We ran r²SCAN+rVV10 on the reaction O-H* + SiH3Me → O-SiH2Me* + H2 (first ligand exchange) on α-cristobalite SiO₂(101) with a single-silanol density of 4.9 nm⁻² (simulation cell of area 1.63 nm²) and found that its energy of the slab's highest occupied state with respect to vacuum after reaction and desorption of any gaseous byproduct is -7.87 eV, its vacuum-referenced LUMO level of the slab after the step and desorption of any gaseous product is -1.32 eV and its outward dipole moment change Δμ per cell after the reaction step, relative to the surface before it, excluding any gas-phase product is 0.26 e Å.

We ran HSE06-D3(BJ)//r²SCAN+rVV10 with a CCSD(T) cluster correction on the etch step (*Ge)(*Si)GeF2 + HF(g) → (*Ge)GeF3 + *SiH (HF breaking the Ge-Si back bond; once the site has reacted with 1 F2) on F-covered Si₀.₅Ge₀.₅(100) surface (2×1, 1 F on each dimer atom) (at the Ge initially bonded to F at 1.72 and 1.78 Å, Si at 2.40 Å and Ge at 2.43 Å, breaking its 2.40 Å bond, 1.22 nm² cell) (remark: not checked against measurements; one random arrangement of the alloy) and found that its initial-state adsorption energy E_ad (negative for binding) is -0.43 eV and its energy change on forming the product from the separated reactants is -0.14 eV.

When the W/o-Hf₀.₅Zr₀.₅O₂/W stack in short circuit ((001)-oriented Pca2_1 film, (110)-oriented metal) (8 cation planes thick, ordered alloy, bcc W strained to fit the film, abrupt single-domain model, polarization counted from cubic fluorite, with Ti in place of all the outermost cations at its top interface, polarized away from the top interface) is calculated with PBEsol on r²SCAN+rVV10 geometries (remark: not checked against measurements), the out-of-plane electric field in the film (negative when opposite to the polarization) is 1.3 MV/cm.

We ran PBEsol on HSE06 geometries on a Mg atom occupying a Si lattice site adjacent to a P atom occupying a Si lattice site (Mg_{Si}–P_{Si}) in 4H-silicon carbide (4H polytype, charge state 0, S = 1/2, both on quasi-cubic Si sites, approximately C1 symmetry) and found that its spin population summed over all C atoms is 0.88 electrons, its spin population summed over all Mg atoms is 0.04 electrons, its spin population summed over all P atoms is 0.00 electrons and its spin population summed over all Si atoms is 0.07 electrons.

When a freestanding 1.07 nm (112̄0) film of Al₃Ir [P6₃/mmc, No. 194] (5-atomic-layer-thick film) is calculated with PBEsol on rescaled r²SCAN geometries (remark: this method missed its lab check on elements' work functions), the electron work function is 4.63 eV.

When Ru on Ge's site in rutile GeO2 [P42/mnm] (net spin 2 μB at charge 0 and 1 μB at charge -1) is calculated with DD-r²SCAN (remark: such values missed their lab check), the Franck–Condon energy E_FC in final charge state 0, from the ground-state geometry of initial charge state -1 is 0.79 eV, the Huang-Rhys parameter for charge state 0, from the relaxed geometry of charge state -1 is 9.6, the effective mode energy in charge state 0, one-dimensional 0/-1 configuration coordinate is 77 meV, the Franck–Condon energy E_FC in final charge state -1, from the ground-state geometry of initial charge state 0 is 0.78 eV, the Huang-Rhys parameter for charge state -1, from the relaxed geometry of charge state 0 is 9.6 and the effective mode energy in charge state -1, one-dimensional 0/-1 configuration coordinate is 76 meV.

We ran RPBE on r²SCAN geometries on La diffusion via vacancies in rhodium aluminide [Pm3̄m, No. 221] (substitutional on the Rh site, paired with V_Rh) (remark: not checked against measurements; may not be converged with the cell's size; the host rearranges differently round the pair and the lone vacancy) and found that its vacancy–solute binding energy, positive for attraction is 0.57 eV.

We ran r2SCAN on a H interstitial defect (Hᵢ) in molybdenum disilicide [I4/mmm, No. 139] (H absorbed from H₂ gas into its preferred site, coordinated to 2 Si and 2 Mo) (remark: not checked against measurements) and found that its dissolution energy neglecting zero-point vibrations is 1.23 eV and its heat of solution with zero-point correction is 1.31 eV.

When an O atom (neighbours Ga at 1.82 Å (which has 4 O), Ga at 1.86 Å (5 O), Ga at 2.16 Å (5 O)) in non-crystalline Ga₂O₃ (defect-free, quenched sample 6, rearranged to a lower-energy structure, broadened by 1 eV, energy axis aligned to the experimental ZnO peak) is calculated with r²SCAN with half a core hole (remark: such values missed their lab check; a learned potential made the glass), the photon energy at which the O K-edge absorption cross section first reaches 0.25 Mb is 532.10 eV, the centre of gravity of the oxygen K-edge X-ray absorption spectrum over 528–548 eV is 539.22 eV, the O K-edge XAS peak position (1st of 2 peaks) is 534.7 eV and the energy position of oxygen K-edge XANES peak 2 of 2 is 539.5 eV.

We ran HSE06 on an Al atom occupying a Hf lattice site adjacent to a vacant O site (Al_{Hf}–Va_{O}) in monoclinic hafnium dioxide [P2₁/c, No. 14] (O site with Hf coordination number 4 and average bond distance 2.20 Å, supercell moment 1 μB for charge 0, 0 μB for charge -1, metastable atomic arrangement for charge 0) (remark: the host also self-traps holes; such values missed their lab check) and found that its photoluminescence linewidth at 0 K for recombination of a valence-band hole with the defect in charge state -1 is 0.49 eV.

We ran harmonic transition-state theory on rev-vdW-DF2 on Mo(N(CH₃)₂)4* → Mo(CH₃NCH₂)(N(CH₃)₂)3* + H* over Mo(110) at 9.1 preadsorbed CO per nm² (A = 1.75 nm²) (remark: this method missed its lab check on clean surfaces' barriers; any barrier to entering the layer is left out; may be too fast, as any rise to the separated fragments isn't counted) and found that its log₁₀ of the reaction probability per gas-surface collision at 300 °C, without blocking by the layer is 0.0.

When an Al atom (bonded to 4 O at 1.71 to 1.84 Å; 2.7 Å from the defect's centre; 0.2 Å into the amorphous In3GaZn2O8 from the interface) at an O vacancy (charge +2; 1.2 Å into the amorphous Al2O3 from the interface) in a stack of a-Al₂O₃ on a-In₃GaZn₂O₈ is calculated with HSE06 ΔSCF (remark: atoms' shifts narrowly missed their lab check; one small model of the interface; includes a wider rearrangement of the stack; the frozen core made Al's shifts 12% off in test molecules; includes this model's interface dipole), the ΔBE(Al 2p) vs. the interior mean of defect-free amorphous Al₂O₃ is -0.07 eV.

When a metal with a share of the trapped electrons at an O vacancy (charge 0) in amorphous indium gallium zinc oxide with an atomic ratio of In:Ga:Zn = 1:3:2 is calculated with r2SCAN (remark: such values missed their lab check, which had only other elements; a learned potential made the glass; some sites include a lasting rearrangement of the glass), the mean absolute nuclear quadrupole coupling constant C_Q of indium-115 across 15 sites where that atom is indium is 287 MHz, the min abs(C_Q) for ¹¹⁵In over 15 sites where that atom is In is 167 MHz, the max abs(C_Q) for ¹¹⁵In over 15 sites where that atom is In is 412 MHz, the spread (1 s.d.) in the absolute value of the nuclear quadrupole coupling constant C_Q of ¹¹⁵In among 15 sites where the atom is indium is 71 MHz, the site-averaged magnitude of C_Q for ¹¹⁵In coordinated to 3 O (6 sites) is 319 MHz and the site-averaged magnitude of C_Q for ¹¹⁵In coordinated to 4 O (7 sites) is 261 MHz.

When an ordered monolayer of the sulfonic acid C18H38O3S (R-SO3H → RSO3* + H*, R = octadecyl, H* on a surface anion) on pristine GaN(101̄0) (coverage 3.04 molecules nm⁻², 1 per surface cell) is calculated with rev-vdW-DF2 (remark: this kind of calculation missed its lab check), the SAM thickness (uncoated surface's top atom to molecules' top atom, H atoms excluded) is 16.2 angstrom.

When a shorted capacitor of polar (Pca21) Hf0.5Zr0.5O2 (001) between Ti-ended TiN(111) electrodes (8 cation planes thick, ordered alloy, rock-salt TiN strained to fit the film, abrupt single-domain model, polarization counted from cubic fluorite, with 1/2 H added for each outermost cation at its top interface) is calculated with r²SCAN+rVV10 (remark: not checked against measurements; such voltages were far off in lab checks, mostly with the wrong sign), the built-in voltage V_bi (top minus bottom electron barrier, D = 0) is 0.54 V.

When a Mg atom occupying an Al lattice site adjacent to a Si atom occupying an Al lattice site (Mg_{Al}–Si_{Al}) in sapphire (aluminium oxide) (charge state +1, total spin 1/2, approximate point group C1) is calculated with DD-PBE0 on HSE06 geometries, the spin population summed over all Al atoms is -0.02 electrons, the spin population summed over all Mg atoms is 0.00 electrons, the spin population summed over all O atoms is 1.02 electrons and the spin population summed over all Si atoms is 0.00 electrons.